Simulation summary

Calculations on TiNb3Co8 (P-4m2) with DFT-PBE yield a density of states within about 0.4 eV of the Fermi energy of 1.470 states/eV per atom. Calculations on CSiO4 (F-43m) with DFT-PBEsol yield an enthalpy of formation of -1.8 eV per atom. Calculations on InB5N5P (Cm, No. 8) with PET-MAD-S 1.6+D3(BJ) (machine-learned potential) yield an enthalpy of formation of -0.9 eV per atom. With DFT-PBEsol, we obtain for GaAlO3 (R-3, No. 148) a unit cell dimension a of 4.887 angstrom, a unit cell dimension c of 13.26 angstrom, a theoretical density of 5.258 g/cm³ and a mean NN distance of 1.884 angstrom.